{"compound": "Na2ZnO2", "space_group": "Pbcn", "system": "element: Na, temperature: 600, vacancies: 2", "method": "PET-MAD corrected by r2SCAN, by classical dynamics", "log ionic conductivity of Na (or its upper limit) at 600 K with 2% of its sites empty [log₁₀ of S/cm]": -0.28, "activation energy of Na's diffusion with 2% of its sites empty, in dynamics under a potential corrected by DFT [eV]": 0.19}